DFT results

formula & symmetry & theory & result \\
\hline
Pa$_7$Te & Fm$\bar{3}$m & DFT-r2SCAN & CIELAB lightness L* 87; redness (a*) 0.00; CIELAB b* 1; C*$_{ab}$ 1 \\
GeMn$_2$Ni$_9$ & P4/mmm & DFT-r2SCAN & ρλ product along the least favorable axis 13.0 ×10⁻¹⁶ Ω m²; degree of transport spin polarisation 62 % \\